Calculated properties

At the BEEF-vdW level, Ti6SeO5 (space group P-62m) shows a volume per atom of 11 Å³ per atom.
At the LDA level, In2SiGeS6 (space group Cm) shows a volume per atom of 21 Å³ per atom.